Calculations on BaFeAlO4 (space group P63) with r2SCAN+U+rVV10 yield a formation energy per atom of -2.7 eV atom⁻¹. Calculations on Si (space group P41212) (treated as non-magnetic) with r2SCAN yield a formation energy per atom of 0.1 eV atom⁻¹.